At the LAK level, Mg2Pd5Ag3Au2 (No. 8) (pressurized to 5 GPa) shows a calculated band-gap energy of 0.00 eV.